First-principles data

Q: What does r²SCAN give for Ag₂BeGeS₄ (I-4, no. 82)?
A: The shear modulus G is 22 GPa and the modulus of elasticity is 60 GPa.

Task: estimate the r2SCAN+D4 result for Sb2PSe2 (C2/m).
Answer: shear modulus G 20 GPa and modulus of elasticity 49 GPa

Task: estimate the PBEsol result for La3MgN (Pm-3m).
Answer: shear modulus G 36 GPa and modulus of elasticity 90 GPa

Task: estimate the r2SCAN+rVV10 result for SiSe₂ (I-42d, no. 122).
Answer: shear modulus G 18 GPa and modulus of elasticity 45 GPa